First-principles data

| crystal | space group | case | functional | remark | result |
|---|---|---|---|---|---|
| Rh | Fm-3m, #225 | shear plane (111), shear direction [11-2], remaining stresses zero | r²SCAN | - | ΔV/V<sub>0</sub> at shear strain γ = 1.4% 0.0 %; ΔV/V<sub>0</sub> at shear strain γ = 3.5% 0.1 %; ΔV/V<sub>0</sub> at shear strain γ = 7% 0.3 %; ΔV/V<sub>0</sub> at shear strain γ = 10.5% 0.5 %; ΔV/V<sub>0</sub> at shear strain γ = 12.2% 0.7 %; ΔV/V<sub>0</sub> at shear strain γ = 14% 0.9 % |
| h-BN | - | Mg replacing B, at the measured lattice, charge -1, atom: N with 3 B at 1.47 Å and 1 Mg at 2.23 Å, 2.2 Å from the defect | HSE06 ΔSCF on r2SCAN geometries | such values missed their lab check | ΔBE(N 1s) vs. defect-free bulk 0.35 eV |
| ZrN | Fm-3m, #225 | one Cl atom captured by the N monovacancy | PBEsol on rescaled r2SCAN geometries | not checked against measurements; the small cell strains the interstitial, raising its energy | base-10 logarithm of the number of vacancies per host atom needed to bind half of the chlorine atoms at 100 °C -78.0; base-10 logarithm of the number of vacancies per host atom needed to bind half of the chlorine atoms at 400 °C -43.0; base-10 logarithm of the number of vacancies per host atom needed to bind half of the chlorine atoms at 800 °C -26.8 |
| CdF2(111) | - | reaction Cd* + 2 F* + Hhfac(g) → Cd vacancy + CdF(hfac)(g) + HF(g) at a top Cd atom (originally bonded to 7 F), 1.50 nm² cell | RPBE//r2SCAN+rVV10 | r2SCAN+rVV10 missed its lab check on which materials etch | total reaction energy per atom removed 2.21 eV |